r2SCAN run on In2Sn3S7 (P21/m), neutral S vacancy (site 6 of 7), 48-atom cell, from the pure elements finished: formation energy E_f = 1.77 eV
r2SCAN run on ordered In0.875Al0.125As (R3m, no. 160), neutral As vacancy defect (Vac_As) (site 8 of 8), supercell size: 48 atoms, reference: pure elements finished: formation energy E_f = 3.73 eV
HSE06 run on Ca2AgIn (Fm-3m, no. 225), neutral Ag antisite on the In site (Ag_In), supercell size: 32 atoms, reference: pure elements (remark: doubtful: it includes the strain energy of another functional's geometry) finished: formation energy E_f = 0.34 eV
AM05 run on Hg2Zn5Se2Te5 (P1, no. 1), neutral Se vacancy defect (Vac_Se) (next to 1 Hg and 3 Zn), supercell size: 28 atoms, reference: pure elements (remark: doubtful: it includes the strain energy of another functional's geometry) finished: formation energy E_f = 1.93 eV
SevenNet-0 (machine-learned potential) run on Zr4RuPd (P4/mmm, no. 123), neutral Zr vacancy defect (Vac_Zr) (13-fold site), supercell size: 24 atoms, reference: pure elements finished: formation energy E_f = 2.47 eV
PBEsol run on Ca2GeP2 (Cmc2_1, no. 36), neutral P interstitial (P_i), supercell size: 30 atoms, reference: pure elements finished: formation energy E_f = 1.20 eV
HSE06 run on Y5Ni2As (Fmmm, no. 69), neutral As interstitial (As_i), supercell size: 32 atoms, reference: pure elements (remark: doubtful: it includes the strain energy of another functional's geometry) finished: formation energy E_f = -2.12 eV
optB86b-vdW run on Sn2GeS3Se3 (P3m1), neutral S-on-Ge antisite, 36-atom cell, from the pure elements (remark: doubtful: it includes the strain energy of another functional's geometry) finished: formation energy E_f = 1.40 eV
PET-OMAD-S (machine-learned potential) run on InGa3Al2As6 (Pm), neutral Al vacancy (site 1 of 2), 48-atom cell, from the pure elements finished: formation energy E_f = 3.26 eV
PBEsol run on GaAl6P2As5 (R3m, no. 160), neutral As vacancy defect (Vac_As) (site 1 of 5), supercell size: 42 atoms, reference: pure elements finished: formation energy E_f = 3.30 eV
HSE06 run on Ti5Al11 (P4mm, no. 99), neutral Ti antisite on the Al site (Ti_Al) (site 1 of 7), Ti-rich environment, 32 atoms per supercell (remark: doubtful: it includes the strain energy of another functional's geometry) finished: formation energy E_f = -0.32 eV
LDA run on ordered PbS0.125Se0.75Te0.125 (Cmmm, no. 65), neutral Se vacancy defect (Vac_Se) (site 2 of 2), supercell size: 32 atoms, reference: pure elements (remark: doubtful: it includes the strain energy of another functional's geometry) finished: formation energy E_f = 2.48 eV